{"formula": "rhombohedral I12 Ni1 Sc7", "sg": "#148", "case": "point defect Scᵢ (q = 0), 40-atom supercell", "xc": "DFT-r2SCAN", "maximum atomic displacement in the host lattice [angstrom]": 0.249}